First-principles data

In₂Ga₅P₃As₄ [R3m, No. 160] by GFN1-xTB (tight binding) -> mean atomic volume 23.8 Å³/atom
K4ZnSb2 [R-3m], -1% biaxial strain in the (10-10) plane by vdW-DF-cx -> mean atomic volume 41.5 Å³/atom